gold iridium sulfide AuIrS2 in R-3m, #166 by DFT-r2SCAN => DOS effective mass md* of the conduction band 1.4 m0, 300 K effective density of conduction-band states NC 4.2e+19 per cm³, energy of the next conduction band above the lowest one 1.95 eV, effective mass of holes 0.71 m0, hole density-of-states effective mass 2.8 m0, 300 K effective density of valence-band states NV 1.2e+20 per cm³
NaCrF4 in P21/c by r²SCAN+U => DOS effective mass md* of the conduction band 7.4 m0, 300 K effective density of conduction-band states NC 5.1e+20 per cm³, energy separation to the next conduction band of the same spin 0.01 eV, effective mass of holes 22 m0, hole density-of-states effective mass 19 m0, 300 K effective density of valence-band states NV 2.1e+21 per cm³
FeCaSiO5 in C2/c, #15 by r²SCAN+U => DOS effective mass md* of the conduction band 2.2 m0, 300 K effective density of conduction-band states NC 8.1e+19 per cm³, energy separation to the next conduction band of the same spin 1.55 eV, effective mass of holes 5.3 m0, hole density-of-states effective mass 6.2 m0, 300 K effective density of valence-band states NV 3.9e+20 per cm³
K3TlSe2O6 in P-3, #147 by DFT-r2SCAN => DOS effective mass md* of the conduction band 2.9 m0, 300 K effective density of conduction-band states NC 1.3e+20 per cm³, energy of the next conduction band above the lowest one 0.00 eV, effective mass of holes 0.93 m0, hole density-of-states effective mass 1.0 m0, 300 K effective density of valence-band states NV 2.5e+19 per cm³
BaBi7Ti6O24 in P1 by DFT-r2SCAN => DOS effective mass md* of the conduction band 1.9 m0, 300 K effective density of conduction-band states NC 6.6e+19 per cm³, energy separation to the next conduction band of the same spin 2.44 eV, exchange splitting between the conduction band minima of the two spin channels 2.44 eV, effective mass of holes 4.4 m0, hole density-of-states effective mass 2.3 m0
Ba7BrClF12 in P-6, #174 by DFT-r2SCAN => DOS effective mass md* of the conduction band 0.66 m0, 300 K effective density of conduction-band states NC 1.3e+19 per cm³, energy of the next conduction band above the lowest one 0.63 eV, effective mass of holes 3.2 m0, hole density-of-states effective mass 7.1 m0, 300 K effective density of valence-band states NV 4.8e+20 per cm³
magnesium palladium fluoride Mg2PdF8 in C2/m, #12 by DFT-r2SCAN => DOS effective mass md* of the conduction band 8.4 m0, 300 K effective density of conduction-band states NC 6.1e+20 per cm³, energy of the next conduction band above the lowest one 0.08 eV, effective mass of holes 6.5 m0, hole density-of-states effective mass 15 m0, 300 K effective density of valence-band states NV 1.4e+21 per cm³
rubidium scandium tin chloride RbScSnCl6 in P312, #149 by r²SCAN+rVV10 => DOS effective mass md* of the conduction band 35 m0, 300 K effective density of conduction-band states NC 5.2e+21 per cm³, energy of the next conduction band above the lowest one 0.00 eV, effective mass of holes 9.7 m0, hole density-of-states effective mass 9.3 m0, 300 K effective density of valence-band states NV 7.1e+20 per cm³